Simulation summary

MgZnO2 (Pmc21) with Nb on 6.25% of the Zn sites (1.3×10²¹ cm⁻³), ordered alloy, periodic array of neutral dopants, at the undoped r2SCAN lattice, no spin-orbit coupling by LAK on r2SCAN geometries (remark: the same calculation in HSE06 missed its lab check) → electron optical effective mass along a from the rigid bands of the pristine host at equal carrier density 0.496 m_e, rigid-band optical effective mass of the undoped host along the b axis at the same electron density 0.514 m_e, electron optical mass parallel to c for the rigid-band host at equal carrier concentration 0.505 m_e
Al_Mg-doped MgZnO2 (Pmc21) at 12.5% site fraction, 2.6×10²¹ Al/cm³, ordered alloy, periodic array of neutral dopants, at the undoped r2SCAN lattice, no spin-orbit coupling by LAK on r2SCAN geometries (remark: the same calculation in HSE06 missed its lab check) → electron optical effective mass along a from the rigid bands of the pristine host at equal carrier density 0.587 m_e, rigid-band optical effective mass of the undoped host along the b axis at the same electron density 0.606 m_e, electron optical mass parallel to c for the rigid-band host at equal carrier concentration 0.596 m_e
monoclinic β-Ga2O3 (C2/m) with 4.17% of the Ga atoms replaced by Re (1.6×10²¹ cm⁻³), periodic array of neutral dopants, site beside 6 O, at the undoped r2SCAN lattice, site symmetry m, no spin-orbit coupling by LAK on r2SCAN geometries (remark: the same calculation in HSE06 missed its lab check; dopant states pin the Fermi level, so the carrier count is an estimate) → electron optical effective mass along a from the rigid bands of the pristine host at equal carrier density 0.352 m_e, rigid-band optical effective mass of the undoped host along the b axis at the same electron density 0.350 m_e, optical mass m*_opt normal to the ab plane (undoped host, rigid bands, same electron concentration) 0.341 m_e
Al_Zn-doped MgZnO2 (Pmc21) at 12.5% site fraction, 2.6×10²¹ Al/cm³, ordered alloy, periodic array of neutral dopants, at the undoped r2SCAN lattice, no spin-orbit coupling by LAK on r2SCAN geometries (remark: the same calculation in HSE06 missed its lab check) → electron optical effective mass along a from the rigid bands of the pristine host at equal carrier density 0.587 m_e, rigid-band optical effective mass of the undoped host along the b axis at the same electron density 0.606 m_e, electron optical mass parallel to c for the rigid-band host at equal carrier concentration 0.596 m_e